Relaxed structures from a DFT study of interstitial H near the interface of ZrO2/SiO2 on Si(001)

They can include metastable forms and reference structures, such as a clean host or a free molecule. Learned potentials proposed many of the starting structures, and made any amorphous part.

A periodic cell (H5O130Si122Zr33, charge -1), relaxed in r2SCAN:
290
Lattice="10.8885 0 0 0 10.8885 0 1.0815 -0.3679 38.1182" pbc="T T T"
O 2.863 2.739 0.18
O 8.322 8.122 0.24
Si 4.041 3.866 0.306
Si 9.464 9.28 0.299
Si 1.598 1.742 0.441
Si 2.005 7.054 0.407
Si 7.201 6.981 0.525
Si 4.109 9.392 0.455
Si 7.515 1.806 0.595
Si 9.188 3.584 0.639
Si 2.829 0.059 1.644
Si 0.246 8.155 1.575
Si 8.485 0.029 1.749
Si 5.679 2.789 1.68
Si 3.034 5.467 1.749
Si 8.309 5.391 1.826
Si 5.637 8.2 1.781
Si 0.108 2.766 1.886
Si 4.277 1.384 3.006
Si 9.788 6.798 3.029
Si 1.534 9.536 3.032
Si 1.568 4.161 3.103
Si 7.039 9.578 3.083
Si 9.788 1.299 3.229
Si 6.93 4.108 3.191
Si 4.345 6.806 3.163
Si 5.631 0.031 4.418
Si 2.933 2.74 4.41
Si 2.915 8.192 4.42
Si 8.408 8.168 4.404
Si 8.352 2.709 4.474
Si 0.217 5.492 4.472
Si 0.26 10.838 4.529
Si 5.648 5.468 4.569
Si 1.611 1.372 5.824
Si 6.985 1.364 5.819
Si 4.255 4.08 5.839
Si 9.737 4.092 5.81
Si 1.571 6.846 5.818
Si 7.062 6.837 5.841
Si 4.288 9.543 5.799
Si 9.739 9.497 5.833
Si 8.364 -0.005 7.15
Si 2.954 0.016 7.197
Si 0.216 2.726 7.167
Si 5.639 2.728 7.176
Si 8.396 5.448 7.199
Si 2.911 5.47 7.17
Si 0.208 8.156 7.201
Si 5.664 8.189 7.173
Si 9.72 1.357 8.514
Si 1.564 4.111 8.531
Si 7.003 4.079 8.537
Si 4.297 6.806 8.53
Si 1.573 9.525 8.539
Si 7.03 9.543 8.543
Si 4.317 1.376 8.565
Si 9.747 6.803 8.578
Si 5.694 0.018 9.91
Si 11.059 -0.025 9.87
Si 8.351 2.7 9.89
Si 2.955 2.779 9.878
Si 5.649 5.441 9.899
Si 11.099 5.435 9.926
Si 2.953 8.174 9.896
Si 8.369 8.172 9.917
Si 1.563 1.374 11.12
Si 9.688 4.071 11.24
Si 4.354 9.528 11.242
Si 7.03 1.351 11.329
Si 4.318 4.098 11.314
Si 1.588 6.812 11.259
Si 6.991 6.809 11.262
Si 9.708 9.531 11.309
Si 2.965 0.076 12.45
Si 11.063 2.644 12.488
Si 8.338 5.447 12.612
Si 2.966 5.506 12.65
Si 11.112 8.164 12.62
Si 8.332 -0.047 12.741
Si 5.677 2.72 12.7
Si 5.681 8.171 12.674
Si 1.536 4.031 13.765
Si 1.668 9.595 13.798
Si 4.281 1.302 13.978
Si 9.784 1.31 13.986
Si 9.734 6.798 13.966
Si 7.012 4.112 14.072
Si 4.255 6.909 14.095
Si 7.005 9.468 14.198
Si 2.628 2.505 15.124
Si 10.94 5.173 15.122
Si 0.557 0.163 15.227
Si 8.723 2.96 15.24
Si 3.283 8.764 15.273
Si 5.1 10.39 15.286
Si 5.844 5.75 15.364
Si 8.244 7.825 15.495
O 1.565 1.377 15.646
O 9.844 4.075 15.718
O 7.056 6.752 15.812
H 0.841 5.805 16.201
O 3.052 3.297 16.474
O 8.158 2.198 16.567
O 11.218 10.238 16.633
H 5.377 -0.064 16.684
O 2.503 8.643 16.738
O 5.098 5.388 16.766
O 8.939 8.077 16.963
Si 1.304 9.35 17.61
Si 2.584 3.338 18.029
O 6.496 3.586 17.969
O 10.038 5.888 18.023
Si 7.859 2.716 18.076
O 1.069 3.958 18.137
Si 5.297 4.649 18.185
Si 9.798 7.482 18.222
O 11.241 8.213 18.258
O 2.655 1.859 18.636
O 9.242 3.445 18.555
O 3.822 4.176 18.691
Si 10.508 4.483 18.712
O 1.992 10.229 18.77
O 7.424 1.49 19.003
O 5.876 5.608 19.353
Si 2.119 0.715 19.648
O 8.987 7.73 19.624
O 6.668 10.033 19.971
O 0.623 1.199 20.059
O 9.17 0.193 20.344
Si 7.567 0.482 20.251
O 10.725 4.753 20.28
Si 6.377 5.196 20.844
O 3.013 0.546 20.957
O 7.825 4.501 20.995
Si 10.354 0.956 21.131
Si 9.233 7.97 21.219
Zr 6 8.788 21.353
O 5.356 4.12 21.518
O 10.513 8.817 21.514
O 6.409 6.641 21.58
O 7.199 1.109 21.678
Zr 9.628 4.388 21.849
O 10.005 2.375 21.909
O 3.349 5.678 21.854
O 4.132 8.188 21.939
O 9.298 6.552 22.06
O 7.923 8.605 22.052
O 2.908 3.109 22.234
Si 3.993 4.276 22.346
O 1.544 7.459 22.328
O 10.787 0.151 22.471
H 0.974 5.691 22.548
Si 3.071 7.118 22.508
O 5.408 10.236 22.624
Zr 3.231 1.058 22.947
O 11.441 4.954 23.049
Zr 0.677 9.147 23.21
Zr 7.645 6.664 23.417
O 2.536 9.859 23.361
O 5.104 1.957 23.498
Zr 6.679 0.794 23.586
O 1.469 1.738 23.726
O 4.016 4.458 24.013
O 8.972 4.81 23.954
O 6.57 5.032 23.976
Zr 10.401 1.453 24.114
O 8.427 1.993 24.064
O 5.927 7.622 24.107
O 3.404 7.16 24.168
Zr 4.439 9.187 24.207
Zr 1.965 3.63 24.308
O 11.462 7.76 24.79
Zr 10.463 5.924 24.942
O 8.771 7.42 24.904
O 10.657 10.511 24.885
O 3.72 0.35 25.043
O 6.215 10.124 24.981
Zr 5.09 5.943 25.132
Zr 7.537 3.575 25.159
O 10.952 3.164 25.309
O 6.594 1.676 25.607
Zr 4.484 2.32 25.551
O 1.442 5.451 25.586
O 2.654 3.002 26.137
O 5.648 4.061 26.132
Zr 2.163 7.316 26.145
O 3.724 8.8 26.129
O 6.703 6.339 26.485
O 8.549 9.798 26.629
O 3.801 6.053 26.674
O 9.796 5.992 26.784
Zr 6.701 -0.181 26.857
Zr 8.285 7.648 26.917
Zr 10.481 10.385 26.942
O 1.42 0.801 26.988
O 1.283 9.135 27.003
Zr 3.041 10.551 26.969
O 9.891 1.473 27.105
O 8.03 3.772 27.051
Zr 0.905 2.764 27.273
O 4.72 0.873 27.423
O 6.473 8.849 27.717
Zr 6.494 4.929 28.034
O 9.984 8.018 28.124
O 1.888 6.884 28.209
O 7.254 1.141 28.334
O 10.363 3.937 28.38
Zr 8.876 2.474 28.541
O 2.181 3.832 28.509
O 4.866 3.735 28.661
Zr 3.374 5.49 28.668
O 8.024 6.23 28.711
Zr 9.949 5.894 28.926
O 5.221 6.424 29.03
O 2.81 9.712 28.969
Zr 0.87 8.552 29.121
O 10.61 10.369 29.06
Zr 5.554 1.887 29.304
O 0.867 1.9 29.533
O 7.289 3.48 29.552
Zr 5.777 8.362 29.558
O 5.383 10.524 29.84
O 3.682 1.523 30.024
O 11.039 7.019 30.294
Zr 2.323 2.998 30.377
O 9.23 1.882 30.473
O 2.871 5.161 30.572
O 7.4 8.261 30.567
Zr 3.553 10.371 30.671
Zr 10.883 0.518 30.776
O 9.536 4.684 30.954
O 4.406 8.502 31.095
O 1.019 9.413 31.053
O 5.833 2.504 31.416
Zr 7.898 3.256 31.563
O 1.943 0.922 31.81
O 1.04 3.716 31.88
Si 7.706 8.447 32.139
Si 10.566 4.542 32.178
O 3.513 3.412 32.255
O 7.061 4.962 32.267
Zr 11.175 7.94 32.328
O 9.172 7.908 32.421
O 9.865 0.081 32.484
O 2.408 7.251 32.477
O 7.428 9.986 32.536
Si 4.834 2.62 32.696
Zr 2.518 5.213 32.664
O 7.813 1.739 32.849
O 11.216 5.87 32.818
O 3.179 9.876 32.919
O 6.513 7.615 32.959
Si 8.396 0.269 33.13
O 4.256 1.152 33.109
Si 2.741 0.52 33.187
O 4.734 5.97 33.188
Zr 4.073 8.007 33.175
O 9.771 3.636 33.306
Si 6.38 5.966 33.297
O 5.442 3.333 34.042
O 11.2 8.755 34.157
O 1.917 0.821 34.514
O 2.411 5.229 34.641
O 7.201 5.854 34.708
O 8.266 0.093 34.759
Si 9.988 3.473 34.95
O 3.408 7.642 35.048
O 11.51 2.916 35.308
O 8.796 2.538 35.488
O 3.488 2.568 35.548
O 9.644 4.94 35.529
O 9.253 7.495 35.463
Si 1.957 1.983 35.649
Si 5.115 2.819 35.567
Si 10.75 8.167 35.579
O 6.203 1.595 35.733
Si 8.486 6.084 35.684
Si 2.43 6.481 35.659
Si 7.816 1.269 35.767
O 11.815 7.014 35.968
O 5.44 3.82 36.824
O 10.795 9.249 36.826
O 1.871 1.279 37.113
O 2.859 5.898 37.122
O 7.849 6.022 37.183
O 8.155 0.795 37.269
H 10.765 3.643 37.435
H 5.843 9.594 37.364
O 4.109 7.888 38.099

A periodic cell (H5O130Si122Zr33, charge -1), relaxed in r2SCAN:
290
Lattice="10.8885 0 0 0 10.8885 0 1.0815 -0.3679 38.1182" pbc="T T T"
O 2.875 2.721 0.179
O 8.335 8.105 0.25
Si 4.047 3.855 0.316
Si 9.47 9.269 0.314
Si 1.605 1.731 0.438
Si 2.011 7.04 0.412
Si 7.209 6.969 0.534
Si 4.119 9.376 0.464
Si 7.52 1.793 0.599
Si 9.195 3.566 0.646
Si 2.833 0.042 1.644
Si 0.252 8.137 1.582
Si 5.684 2.771 1.686
Si 8.484 0.012 1.756
Si 3.034 5.449 1.755
Si 8.313 5.371 1.831
Si 5.644 8.181 1.792
Si 0.114 2.744 1.89
Si 4.283 1.36 3.009
Si 9.795 6.774 3.033
Si 1.543 9.514 3.036
Si 1.574 4.136 3.109
Si 7.045 9.555 3.093
Si 9.795 1.275 3.233
Si 6.938 4.084 3.197
Si 4.351 6.781 3.169
Si 5.634 0.004 4.423
Si 2.939 2.712 4.415
Si 8.414 8.14 4.409
Si 2.92 8.165 4.424
Si 8.358 2.681 4.478
Si 0.221 5.463 4.476
Si 0.264 10.809 4.532
Si 5.651 5.44 4.574
Si 1.618 1.34 5.828
Si 6.992 1.332 5.821
Si 4.263 4.047 5.845
Si 9.744 4.06 5.815
Si 1.579 6.813 5.82
Si 7.069 6.805 5.844
Si 4.295 9.511 5.803
Si 9.747 9.463 5.837
Si 2.958 -0.021 7.199
Si 8.369 -0.042 7.151
Si 0.221 2.69 7.169
Si 5.647 2.691 7.18
Si 2.915 5.433 7.172
Si 8.4 5.411 7.201
Si 0.215 8.119 7.203
Si 5.668 8.154 7.175
Si 9.726 1.316 8.514
Si 7.013 4.038 8.54
Si 1.57 4.07 8.534
Si 4.302 6.765 8.53
Si 1.58 9.485 8.541
Si 7.036 9.503 8.545
Si 4.324 1.335 8.565
Si 9.756 6.76 8.578
Si 11.063 -0.067 9.868
Si 5.699 -0.024 9.91
Si 2.961 2.734 9.876
Si 8.359 2.655 9.893
Si 5.653 5.394 9.896
Si 11.101 5.387 9.929
Si 2.956 8.129 9.894
Si 8.376 8.126 9.912
Si 1.57 1.328 11.119
Si 4.359 9.479 11.237
Si 7.035 1.308 11.33
Si 4.329 4.046 11.314
Si 9.698 4.016 11.25
Si 1.594 6.761 11.257
Si 7.001 6.754 11.254
Si 9.713 9.483 11.302
Si 2.97 0.026 12.443
Si 11.08 2.592 12.499
Si 2.973 5.449 12.643
Si 8.332 5.383 12.613
Si 11.11 8.11 12.609
Si 8.337 -0.097 12.731
Si 5.684 2.671 12.709
Si 5.689 8.115 12.655
Si 1.558 3.978 13.782
Si 1.675 9.533 13.78
Si 9.729 6.738 13.949
Si 4.285 1.246 13.977
Si 9.792 1.247 13.984
Si 7.015 4.055 14.1
Si 4.278 6.841 14.074
Si 7.003 9.416 14.175
Si 2.642 2.44 15.143
Si 10.945 5.126 15.111
Si 0.569 0.094 15.215
Si 8.742 2.896 15.246
Si 3.296 8.681 15.231
Si 5.098 10.323 15.273
Si 5.841 5.699 15.395
Si 8.234 7.775 15.458
O 1.561 1.319 15.631
O 9.862 4.016 15.717
O 7.055 6.707 15.835
H 0.85 5.78 16.174
O 3.072 3.15 16.538
O 8.205 2.124 16.585
O 11.271 10.178 16.636
H 5.375 -0.143 16.677
O 2.506 8.499 16.687
O 5.065 5.362 16.794
O 8.964 8.076 16.905
Si 1.361 9.258 17.572
O 6.49 3.538 17.885
O 10.027 5.86 17.937
Si 7.857 2.691 18.065
Si 2.546 3.279 18.067
O 1.057 3.971 18.092
Si 9.805 7.448 18.149
Si 5.296 4.586 18.196
O 11.247 8.183 18.262
O 9.216 3.45 18.559
O 3.833 4.066 18.721
Si 10.492 4.478 18.671
O 2.149 10.115 18.7
O 2.388 1.842 18.763
O 7.389 1.518 19.046
O 5.94 5.516 19.355
O 8.97 7.644 19.549
Si 2.103 0.541 19.674
O 6.382 10.074 19.928
O 8.964 10.69 20.051
Si 7.45 0.398 20.191
O 11.422 0.592 20.174
O 10.739 4.781 20.227
Si 6.403 5.258 20.893
Si 10.291 10.635 20.923
O 3.025 0.514 20.968
Si 9.211 8.021 21.102
O 10.538 8.997 21.132
O 7.88 4.709 21.232
Zr 5.895 8.86 21.401
O 5.326 4.224 21.547
O 6.359 6.756 21.535
H 11.038 2.334 21.572
O 7.316 0.964 21.678
O 3.252 5.769 21.831
Zr 9.839 4.604 21.947
O 4.042 8.262 21.934
O 7.942 8.695 21.91
O 10.264 2.583 22.096
O 9.479 6.773 22.109
O 2.899 3.159 22.198
Si 3.93 4.378 22.322
O 1.464 7.679 22.323
O 10.338 0.016 22.517
Si 2.959 7.198 22.51
O 5.292 10.355 22.656
Zr 3.277 1.108 22.95
O 11.403 4.943 23.235
Zr 0.673 9.243 23.343
Zr 7.646 6.714 23.364
O 2.475 9.946 23.437
O 5.135 2.045 23.511
Zr 6.69 0.847 23.596
O 1.444 1.723 23.61
O 6.522 5.118 23.931
O 8.408 2.12 24
O 3.935 4.549 23.988
O 8.914 4.968 23.985
O 5.907 7.702 24.035
Zr 10.377 1.539 24.063
O 3.348 7.235 24.162
Zr 1.893 3.683 24.265
Zr 4.429 9.251 24.251
O 8.747 7.539 24.837
Zr 10.5 6.029 24.878
O 11.475 7.875 24.85
O 10.749 10.623 24.929
O 6.244 10.175 24.968
O 3.745 0.4 25.053
Zr 7.523 3.674 25.122
Zr 5.063 6.009 25.091
O 10.966 3.116 25.333
O 6.622 1.729 25.607
Zr 4.488 2.363 25.57
O 1.415 5.511 25.654
O 2.644 3.06 26.088
O 5.637 4.126 26.078
Zr 2.173 7.352 26.201
O 3.748 8.844 26.157
O 6.701 6.406 26.436
O 8.576 9.872 26.605
O 3.814 6.102 26.673
O 9.769 6.082 26.734
Zr 6.737 -0.11 26.857
Zr 8.299 7.711 26.864
O 8.022 3.831 27.026
O 1.318 9.188 27.041
Zr 10.507 10.443 26.966
Zr 3.066 10.597 27.014
O 1.462 0.85 27.051
O 9.915 1.516 27.171
Zr 0.923 2.806 27.284
O 4.743 0.939 27.423
O 6.499 8.916 27.709
Zr 6.508 5 27.997
O 10.005 8.088 28.101
O 1.91 6.926 28.246
O 7.274 1.209 28.333
O 10.379 4.017 28.355
Zr 8.891 2.559 28.55
O 2.223 3.852 28.506
O 4.893 3.792 28.621
Zr 3.398 5.522 28.677
O 8.024 6.298 28.678
Zr 9.952 5.972 28.881
O 5.236 6.477 29.018
O 2.835 9.759 29.002
Zr 0.88 8.606 29.147
O 10.629 10.416 29.081
Zr 5.578 1.958 29.299
Zr 5.805 8.409 29.548
O 0.858 1.965 29.551
O 7.292 3.549 29.55
O 5.42 10.577 29.838
O 3.706 1.576 30.017
O 11.022 7.07 30.289
Zr 2.332 3.032 30.386
O 9.227 1.932 30.474
O 2.895 5.186 30.573
O 7.414 8.281 30.575
Zr 3.608 10.425 30.687
Zr 10.888 0.568 30.79
O 9.538 4.722 30.951
O 4.446 8.55 31.1
O 1.004 9.455 31.078
O 5.835 2.565 31.412
Zr 7.904 3.306 31.566
O 1.958 0.964 31.806
O 1.046 3.76 31.882
Si 7.705 8.485 32.147
Si 10.567 4.581 32.175
O 3.511 3.445 32.272
O 7.07 5.01 32.272
Zr 11.169 7.978 32.34
O 9.171 7.953 32.444
O 9.862 0.13 32.488
O 2.415 7.288 32.468
O 7.424 10.03 32.52
Si 4.842 2.66 32.699
Zr 2.518 5.249 32.666
O 7.804 1.782 32.849
O 11.217 5.908 32.817
O 3.191 9.911 32.917
O 6.516 7.657 32.975
Si 8.387 0.311 33.124
O 4.272 1.181 33.091
Si 2.753 0.555 33.183
O 4.74 6.005 33.191
Zr 4.077 8.039 33.177
O 9.777 3.667 33.303
Si 6.385 6.006 33.305
O 5.448 3.362 34.05
O 11.205 8.782 34.173
O 1.927 0.849 34.508
O 2.414 5.253 34.639
O 8.26 0.117 34.75
O 7.203 5.885 34.717
Si 9.993 3.494 34.948
O 3.411 7.665 35.05
O 11.516 2.937 35.308
O 3.494 2.59 35.55
O 8.804 2.555 35.486
O 9.648 4.959 35.531
O 9.258 7.512 35.475
Si 1.963 2.005 35.65
Si 5.121 2.841 35.573
Si 10.755 8.183 35.591
O 6.208 1.616 35.734
Si 8.49 6.101 35.691
Si 2.437 6.5 35.662
Si 7.821 1.289 35.767
O 11.822 7.03 35.974
O 5.445 3.831 36.838
O 10.799 9.256 36.846
O 1.877 1.289 37.108
O 2.865 5.899 37.118
O 7.854 6.023 37.188
O 8.163 0.801 37.264
H 10.768 3.624 37.44
H 5.858 9.576 37.374
O 4.121 7.87 38.109

A periodic cell (H5O130Si122Zr33, charge +1), relaxed in HSE06:
290
Lattice="10.8885 0 0 0 10.8885 0 1.0815 -0.3679 38.1182" pbc="T T T"
O 2.865 2.718 0.158
O 8.334 8.104 0.227
Si 4.038 3.846 0.309
Si 9.465 9.268 0.304
Si 1.604 1.724 0.436
Si 2.012 7.057 0.409
Si 7.209 6.974 0.53
Si 4.114 9.386 0.454
Si 7.516 1.798 0.603
Si 9.185 3.571 0.646
Si 2.836 0.051 1.643
Si 0.252 8.151 1.577
Si 8.486 0.017 1.746
Si 5.679 2.78 1.682
Si 3.036 5.458 1.739
Si 8.316 5.384 1.827
Si 5.643 8.194 1.777
Si 0.115 2.757 1.875
Si 4.281 1.376 3.005
Si 9.796 6.792 3.025
Si 1.542 9.531 3.029
Si 1.573 4.153 3.094
Si 7.044 9.569 3.081
Si 9.797 1.289 3.217
Si 6.936 4.101 3.185
Si 4.354 6.795 3.152
Si 5.641 0.026 4.411
Si 2.942 2.737 4.402
Si 2.927 8.185 4.408
Si 8.418 8.164 4.397
Si 8.363 2.704 4.46
Si 0.228 5.486 4.463
Si 0.27 10.835 4.52
Si 5.658 5.463 4.561
Si 1.622 1.369 5.814
Si 6.998 1.361 5.805
Si 4.268 4.077 5.829
Si 9.748 4.088 5.796
Si 1.584 6.842 5.805
Si 7.073 6.832 5.83
Si 4.299 9.538 5.787
Si 9.751 9.495 5.822
Si 8.38 -0.003 7.136
Si 2.968 0.013 7.183
Si 0.23 2.726 7.154
Si 5.657 2.727 7.164
Si 8.411 5.446 7.187
Si 2.928 5.47 7.156
Si 0.225 8.157 7.187
Si 5.678 8.188 7.16
Si 4.333 1.374 8.546
Si 9.735 1.359 8.5
Si 1.582 4.112 8.51
Si 7.022 4.078 8.525
Si 4.314 6.805 8.515
Si 1.591 9.524 8.527
Si 7.047 9.544 8.522
Si 9.765 6.804 8.559
Si 5.717 0.021 9.887
Si 11.077 -0.021 9.853
Si 8.373 2.705 9.882
Si 2.975 2.783 9.855
Si 5.669 5.442 9.883
Si 11.123 5.44 9.903
Si 2.973 8.174 9.884
Si 8.389 8.177 9.896
Si 1.584 1.381 11.096
Si 9.72 4.083 11.221
Si 1.608 6.811 11.245
Si 7.014 6.814 11.239
Si 4.383 9.53 11.22
Si 7.047 1.352 11.31
Si 4.338 4.099 11.293
Si 9.726 9.536 11.287
Si 2.996 0.086 12.413
Si 11.097 2.66 12.469
Si 2.992 5.504 12.633
Si 8.373 5.466 12.588
Si 11.13 8.17 12.593
Si 8.351 -0.042 12.721
Si 5.697 2.723 12.677
Si 5.712 8.178 12.654
Si 1.696 9.604 13.748
Si 1.571 4.033 13.768
Si 9.802 1.33 13.949
Si 4.303 1.301 13.953
Si 7.049 4.12 14.029
Si 9.757 6.819 13.958
Si 4.287 6.91 14.066
Si 7.032 9.472 14.184
Si 2.652 2.483 15.117
Si 10.96 5.187 15.094
Si 0.575 0.176 15.156
Si 8.753 2.981 15.213
Si 3.301 8.761 15.22
Si 5.899 5.757 15.316
Si 5.116 10.384 15.253
Si 8.27 7.841 15.504
O 1.583 1.366 15.647
O 9.863 4.097 15.704
O 7.089 6.76 15.807
H 0.838 5.814 16.194
O 3.103 3.22 16.505
O 11.197 10.221 16.546
O 8.196 2.238 16.563
H 5.379 -0.077 16.659
O 5.181 5.337 16.724
O 2.498 8.629 16.686
O 8.934 8.085 17.007
Si 1.304 9.37 17.511
Si 2.637 3.403 18.027
Si 7.933 2.737 18.069
O 6.522 3.534 18.055
O 1.126 4.013 18.137
O 10.103 5.956 18.092
Si 5.376 4.662 18.157
Si 9.824 7.543 18.254
O 11.251 8.305 18.285
O 9.289 3.513 18.548
O 2.024 10.326 18.611
O 3.88 4.251 18.683
Si 10.561 4.528 18.706
O 2.728 2.012 18.856
O 7.61 1.502 19.035
O 5.998 5.642 19.3
Si 2.065 0.722 19.572
O 9.058 7.782 19.702
O 11.44 1.201 19.931
O 6.689 10.125 20.037
Si 7.573 0.58 20.338
O 10.793 4.737 20.293
O 9.136 0.244 20.659
H 3.251 2.831 20.67
Si 6.466 5.251 20.8
O 2.893 0.451 20.932
O 7.907 4.612 21.103
Si 10.44 1.024 21.162
Si 9.203 8.023 21.3
Zr 5.993 8.81 21.306
O 5.387 4.23 21.46
O 6.404 6.693 21.547
O 3.143 3.022 21.615
O 7.036 1.262 21.696
O 3.246 5.736 21.701
O 10.359 8.993 21.711
Zr 9.778 4.503 21.895
O 10.084 2.427 21.967
O 4.167 8.188 22.015
Si 3.951 4.356 22.135
O 7.844 8.598 22.086
O 9.345 6.624 22.17
O 1.551 7.672 22.247
O 11.195 0.323 22.43
Si 3.012 7.145 22.46
O 5.432 10.22 22.643
Zr 3.079 0.939 22.858
Zr 0.697 9.217 23.222
O 11.282 4.841 23.325
Zr 7.552 6.622 23.395
O 2.612 9.898 23.373
Zr 6.58 0.841 23.579
O 4.842 1.852 23.61
O 1.69 2.111 23.623
O 3.752 4.365 23.769
O 6.429 4.993 23.896
Zr 10.485 1.608 24.041
O 8.823 4.897 24.027
O 8.455 1.989 24.101
O 3.324 7.077 24.126
O 5.862 7.566 24.166
Zr 4.473 9.131 24.2
Zr 1.798 3.975 24.522
O 10.695 -0.197 24.846
O 11.451 7.853 24.787
Zr 10.332 6.102 24.861
O 8.665 7.476 24.874
O 6.149 10.165 25
Zr 7.488 3.608 25.13
Zr 5.008 5.864 25.092
O 3.57 0.368 25.164
O 11.02 3.016 25.432
O 6.551 1.688 25.569
O 1.24 5.528 25.731
Zr 4.495 2.151 25.765
O 5.537 3.987 25.994
O 2.703 3.027 26.106
O 3.686 8.768 26.095
Zr 2.129 7.342 26.172
O 6.633 6.265 26.434
O 3.698 5.971 26.601
O 8.572 9.788 26.602
O 9.668 6.016 26.715
Zr 6.772 -0.22 26.874
Zr 8.241 7.609 26.903
Zr 10.49 10.434 26.921
O 1.446 0.773 27.039
O 7.933 3.753 27.029
O 1.261 9.131 27.01
Zr 2.999 10.467 27.03
O 9.904 1.456 27.228
O 4.701 0.871 27.414
Zr 0.915 2.696 27.401
O 6.478 8.845 27.697
Zr 6.469 4.927 28.027
O 9.945 7.953 28.126
O 1.944 6.935 28.217
O 7.219 1.162 28.297
O 10.335 3.947 28.346
O 2.206 3.8 28.515
Zr 8.841 2.505 28.56
O 4.891 3.694 28.594
Zr 3.348 5.489 28.673
O 7.964 6.22 28.685
Zr 9.897 5.892 28.909
O 5.182 6.42 28.968
O 2.769 9.712 29.018
O 10.601 10.344 29.017
Zr 11.696 8.533 29.14
Zr 5.576 1.903 29.363
O 0.876 1.896 29.525
O 7.27 3.486 29.569
Zr 5.761 8.352 29.561
O 5.386 10.513 29.797
O 3.703 1.529 30.022
O 11.024 6.961 30.245
O 9.222 1.87 30.433
Zr 2.329 2.984 30.407
O 2.893 5.115 30.55
O 7.366 8.245 30.56
Zr 3.589 10.378 30.68
Zr 10.859 0.491 30.76
O 9.526 4.664 30.939
O 0.894 9.38 31.046
O 4.417 8.508 31.067
O 5.823 2.511 31.416
Zr 7.897 3.268 31.593
O 1.925 0.893 31.769
O 1.04 3.716 31.858
Si 7.694 8.433 32.132
Si 10.561 4.527 32.164
O 3.498 3.402 32.253
O 7.049 4.951 32.277
O 9.854 0.1 32.45
O 2.409 7.233 32.446
O 9.161 7.884 32.375
Zr 11.148 7.913 32.358
O 7.439 9.976 32.512
Si 4.816 2.605 32.702
Zr 2.513 5.209 32.675
O 7.805 1.726 32.805
O 11.219 5.854 32.789
O 6.505 7.608 32.95
O 3.161 9.86 32.861
O 4.235 1.121 33.037
Si 8.39 0.264 33.12
Si 2.718 0.499 33.161
O 4.729 5.974 33.175
Zr 4.054 7.989 33.18
O 9.768 3.623 33.283
Si 6.374 5.963 33.308
O 5.426 3.3 34.038
O 11.164 8.738 34.143
O 1.907 0.806 34.484
O 2.416 5.245 34.619
O 8.258 0.09 34.737
O 7.191 5.856 34.709
Si 9.987 3.454 34.944
O 3.397 7.646 35.014
O 11.51 2.895 35.282
O 8.791 2.517 35.446
O 9.248 7.475 35.446
O 3.483 2.534 35.514
O 9.629 4.923 35.498
Si 1.953 1.955 35.643
Si 5.109 2.789 35.576
Si 10.732 8.158 35.586
O 6.203 1.572 35.71
Si 8.48 6.07 35.692
Si 2.427 6.486 35.659
Si 7.816 1.256 35.767
O 11.812 7.009 35.928
O 5.434 3.792 36.817
O 10.793 9.233 36.822
O 1.879 1.252 37.097
O 2.861 5.916 37.108
O 7.858 6.008 37.184
O 8.164 0.801 37.262
H 10.734 3.617 37.426
H 5.844 9.587 37.359
O 4.113 7.886 38.092
